Computed values

Compound; Space group; System; Method; Remark; Substitutional energy [eV]
orthorhombic NbPdSi; Pnma; cobalt dopant on a palladium site, 1 out of 8; PET-OMat-S (machine-learned potential); -; 0.15
MnP-type PdSi; Pnma; Ga substituting for Pd, 1 in 16; DFT (PBEsol); -; 2.49
LaCr4Cu3O12; Im-3; Cl substituting for O, 1 in 24; r2SCAN+rVV10; doubtful: it includes the strain energy of another functional's geometry; 2.78
majindeite (Mg2Mo3O8); -; tantalum dopant on a molybdenum site, 1 out of 6; vdW-DF2; doubtful: it includes the strain energy of another functional's geometry; -1.74
trigonal Pt2Ga2Al; P-3m1; tin dopant on a gallium site, 1 out of 18; r2SCAN+SOC; doubtful: it includes the strain energy of another functional's geometry; 0.74
orthorhombic SrSi6; Cmcm; nickel dopant on a silicon site (site 2 of 3), 1 out of 36; r2SCAN-L; doubtful: it includes the strain energy of another functional's geometry; -1.51
tetragonal CaPdRuGe2; I-4m2; copper dopant on a palladium site, 1 out of 5; rev-vdW-DF2; doubtful: it includes the strain energy of another functional's geometry; 1.21
Co2FeSi; Fm-3m; Pb substituting for Si, 1 in 8; HSE06 hybrid DFT; -; 3.42
4H-SiC; P63mc; gold dopant on a silicon site (site 2 of 2), 1 out of 16; DFT-LDA; doubtful: it includes the strain energy of another functional's geometry; 6.01
TaSe3; P21/m; Cu substituting for Ta (site 2 of 2), 1 in 8; r2SCAN meta-GGA; doubtful: it includes the strain energy of another functional's geometry; 3.64
SrYCuS3; Cmcm; Sc substituting for Y, 1 in 6; r2SCAN meta-GGA; -; 0.59
orthorhombic Cd3Zn2SeTe4; F222; bromine dopant on a tellurium site (next to 2 Cd and 2 Zn), 1 out of 12; PET-OMat-S+D3(BJ) (machine-learned potential); -; -0.08
monoclinic SrLa2SnO6; P21/c; niobium dopant on a tin site, 1 out of 4; HSE06 hybrid DFT; -; -3.12
tetragonal Mg2HfIn; P4/mmm; tungsten dopant on a hafnium site, 1 out of 8; HSE06 hybrid DFT; -; 2.31
tetragonal VPd4Ni3Ge4; P-4m2; lithium dopant on a nickel site (site 3 of 3), 1 out of 12; MACE-MPA-0 (machine-learned potential); -; 0.20
cubic BaW4O12; Im-3m; titanium dopant on a tungsten site, 1 out of 8; r2SCAN+SOC; doubtful; -2.09
L10 AuCu; P4/mmm; Pt substituting for Au, 1 in 16; r2SCAN+SOC; -; -0.27
W3Mo3Al2; Pmm2; In substituting for Al (site 1 of 2), 1 in 8; PET-OMAD-S (machine-learned potential); -; 1.73
monoclinic GaAl3N3P; Cm; tin dopant on a gallium site, 1 out of 4; HSE06 hybrid DFT; doubtful: it includes the strain energy of another functional's geometry; 1.53
orthorhombic Ti3NSe; Cmcm; bromine dopant on a selenium site, 1 out of 6; HSE06 hybrid DFT; -; 2.43
rhombohedral Sn3Ge4SeTe6; R3m; arsenic dopant on a selenium site, 1 out of 4; r2SCAN meta-GGA; -; 0.86
trigonal InAl5As3Sb3; P3m1; lead dopant on an indium site, 1 out of 4; r2SCAN meta-GGA; -; 1.50
orthorhombic RhIn5; Pmma; lead dopant on an indium site (site 2 of 4), 1 out of 20; PET-OMat-S (machine-learned potential); -; 0.14
Nb5Se4; I4/m; Sn substituting for Nb (12-fold site), 1 in 15; MACE-MPA-0 (machine-learned potential); -; 1.29
chalcopyrite CuInSe2; I-42d; calcium dopant on an indium site, 1 out of 8; HSE06 hybrid DFT; doubtful: it includes the strain energy of another functional's geometry; -1.08
Ruddlesden-Popper K3Zn2F7; -; calcium dopant on a potassium site (12-fold site), 1 out of 6; PET-OMAD-S (machine-learned potential); -; -0.57
ScPt6Al; P4/mmm; Ag substituting for Pt (next to 4 Al and 8 Pt), 1 in 24; WC; doubtful: it includes the strain energy of another functional's geometry; 0.69
rhombohedral Hf2PSe2; R-3m; niobium dopant on a hafnium site, 1 out of 14; SevenNet-0 (machine-learned potential); doubtful: it includes the strain energy of another functional's geometry; 1.36
orthorhombic Ru3AuAl4; Pmmm; germanium dopant on an aluminum site (next to 6 Al and 8 Ru), 1 out of 16; rVV10; doubtful: it includes the strain energy of another functional's geometry; 1.26
tetragonal MoPt2Cu; P4/mmm; tungsten dopant on a molybdenum site, 1 out of 8; r2SCAN+SOC; -; 0.16
hexagonal Y3Rh3In2; P63/mcm; tin dopant on an indium site, 1 out of 8; BLYP; doubtful: it includes the strain energy of another functional's geometry; 0.12
anti-K2NiF4-type Ca4Bi2O; -; selenium dopant on a bismuth site, 1 out of 10; BEEF-vdW; doubtful: it includes the strain energy of another functional's geometry; -0.86